DFT results

Compound, Symmetry, Method, Result
tetragonal AgIn₂AsS₂, I4̄m2, DFT-r2SCAN, elastic shear modulus 19 GPa; elastic modulus 51 GPa
D03 Ta₃W(110) slab, Fm3̄m, DFT-r2SCAN, surface formation energy 2.79 J/m²